amorphous InGaZnO4 (cooled at 3 K/ps), Zn atom (bonded to 4 O; 3.17 Å from the defect) at an O vacancy holding two H (charge +2; as one H on metal and a hydroxyl; the missing O was bonded to 1 In, 1 Ga and 2 Zn; nearest metals Ga at 1.9 Å, Zn at 2.1 Å, Zn at 2.5 Å, In at 2.6 Å and Ga at 3.5 Å) / r²SCAN (remark: not checked against measurements; a learned potential made the glass; includes a lasting rearrangement of the glass; without the cell's charged background, about 0.2 eV higher per unit of positive charge; with the core hole its sign may differ) / initial-state Zn 1s binding energy relative to the average for zinc in the defect-free film 0.56 eV / initial-state chemical shift of the Zn 1s XPS binding energy from the same atom's defect-free value 0.16 eV